formula & symmetry & case & method & result \\
\hline
K2HfWO6 & Fm-3m & - & PET-MAD-S 1.6 (machine-learned potential) & frequency of the lowest Γ-point optical mode (negative values denote imaginary frequencies) 124.1 1/cm; lattice thermal conductivity at room temperature, averaged over x, y and z 10.40 W/(m K); mean κ$_{lat}$ of the monoisotopic crystal at room temperature 10.49 W/(m K) \\
CuAl2-type Ta$_2$Ni & - & +1% biaxial strain in the (100) plane & r2SCAN & frequency of the lowest Γ-point optical mode (negative values denote imaginary frequencies) 80.02 1/cm \\
CePdP & P63/mmc & - & PBEsol & frequency of the lowest Γ-point optical mode (negative values denote imaginary frequencies) 50.57 1/cm \\
beta1-Cu$_3$Al & - & +1% uniaxial strain along [001] & HSE06 & frequency of the lowest Γ-point optical mode (negative values denote imaginary frequencies) 152.2 1/cm \\
Bi1 O6 P1 Sr1 & #149 & - & PBEsol & frequency of the lowest Γ-point optical mode (negative values denote imaginary frequencies) 110.1 1/cm; direction-averaged optical dielectric constant 4.402; long-wavelength index of refraction (isotropic average) 2.098; birefringence Δn (n$_e$ − n$_o$) -0.463 \\
rock-salt TiC & #225 & -0.75% uniaxial strain along [001] & LDA & frequency of the lowest Γ-point optical mode (negative values denote imaginary frequencies) 550.6 1/cm \\
In3 Li1 P2 Se2 & #115 & - & r2SCAN & frequency of the lowest Γ-point optical mode (negative values denote imaginary frequencies) 49.99 1/cm \\
Cu1 Sr1 & #166 & -2% uniaxial strain along [0001] & PBEsol & frequency of the lowest Γ-point optical mode (negative values denote imaginary frequencies) 73.43 1/cm \\